Calculated properties

compound	space group	system	functional	average outward relaxation of the first-neighbor shell around the defect [Å]	max. displacement of host atoms [Å]
W3MoSe8	P-6m2	neutral selenium vacancy (site 1 of 4), 36-atom cell	PBE+D3(BJ)	-0.078	0.088
ZnIn2Se4 (zinc indium selenide)	I-4	neutral zinc-on-indium antisite (site 1 of 2), 35-atom cell	DFT (PBEsol)	-0.142	0.145
LaYAl2O6	R32	neutral O vacancy (6-fold site), 40-atom cell	DFT (PBE)	0.001	0.260
matlockite-type BaFCl	P4/nmm	neutral Ba vacancy, 24-atom cell	DFT (r2SCAN)	0.224	0.226
GeBiSbSe4	R3m	neutral Se vacancy (next to 3 Sb), 28-atom cell	rev-vdW-DF2	-0.096	0.131
rhombohedral elemental antimony	-	neutral single vacancy, 32-atom cell	DFT (PBE)	-0.116	0.151
Sb6SeTe8	P1	neutral antimony vacancy (site 4 of 6), 30-atom cell	PBE+D3(BJ)	-0.081	0.206
WMoS4	P-6m2	neutral tungsten-on-molybdenum antisite, 24-atom cell	PBE+D3(BJ)	0.002	0.005
GeBi4Te7	P-3m1	neutral Ge-on-Bi antisite (site 1 of 2), 36-atom cell	r2SCAN+rVV10	-0.120	0.181
Ga3AlAs4	P3m1	neutral arsenic vacancy (site 1 of 4), 32-atom cell	DFT (PBE)	-0.155	0.594
ScLiSn	F-43m	neutral scandium-on-tin antisite, 24-atom cell	DFT (PBE)	0.090	0.103
HfSn3O8	C2/m	neutral oxygen vacancy (site 3 of 3), 36-atom cell	DFT (PBEsol)	-0.062	0.313
InGa2AlAs4	P3m1	neutral As-on-Ga antisite (site 2 of 2), 32-atom cell	DFT (PBEsol)	0.095	0.115
SiGe5N8	Pm	neutral Ge vacancy (site 4 of 5), 28-atom cell	DFT (PBEsol)	0.062	0.186
CdZnTe2	P-4m2	neutral cadmium-on-tellurium antisite, 32-atom cell	DFT (PBEsol)	-0.075	0.819
BaSrTi2O6 (BST 50/50)	I4mm	neutral barium vacancy, 40-atom cell	DFT (PBE)	0.027	0.083
PdSeS	P2_1/c	neutral sulfur vacancy, 24-atom cell	rev-vdW-DF2	-0.057	0.399
InAl5N6	Cm	neutral N vacancy (site 5 of 6), 24-atom cell	DFT (PBEsol)	-0.018	0.088
YGa2	P6/mmm	neutral Ga-on-Y antisite, 24-atom cell	DFT (r2SCAN)	0.054	0.118
Ti2ZrSSe5	P3m1	neutral S-on-Se antisite (site 4 of 5), 36-atom cell	PBE+D3(BJ)	-0.041	0.041
Al8As7Bi	Pmm2	neutral aluminum-on-arsenic antisite (site 3 of 5), 32-atom cell	DFT (PBEsol)	0.090	0.099
LiScCoH5	P4/nmm	neutral H vacancy (3-fold site), 32-atom cell	DFT (PBE)	0.049	2.117
Ta2CN	P3m1	neutral Ta vacancy (next to 3 C and 1 N), 36-atom cell	DFT (r2SCAN)	0.198	0.642
β-BaZn2As2	I4/mmm	neutral arsenic vacancy, 25-atom cell	DFT (PBEsol)	-0.204	0.205